The (Y_Hf–V_O) defect complex in ordered Hf₀.₅Zr₀.₅O₂ (space group Pc) (spin-1/2 center of approximate C1 symmetry in the 0 charge state, on the O site bonded to 2 Hf and 1 Zr (mean bond length 2.11 Å), polar o-phase, Hf and Zr ordered on alternate (001) planes) was studied in PBEsol on HSE06 geometries, where its total spin-up minus spin-down population of the Hf atoms equals 0.16 electrons, its total spin-up minus spin-down population of the O atoms equals 0.35 electrons, its total spin-up minus spin-down population of the Y atoms equals 0.18 electrons and its total spin-up minus spin-down population of the Zr atoms equals 0.31 electrons.
Within PBEsol on HSE06 geometries, the (La_Hf–Lu_Hf) defect complex in monoclinic HfO₂ (spin-1/2 center with charge -1 and roughly C1 symmetry) (remark: this charge is never the stable one) is found to have a total spin-up minus spin-down population of the Hf atoms of -0.01 electrons, a total spin-up minus spin-down population of the La atoms of 0.04 electrons, a total spin-up minus spin-down population of the Lu atoms of 0.01 electrons and a total spin-up minus spin-down population of the O atoms of 0.96 electrons.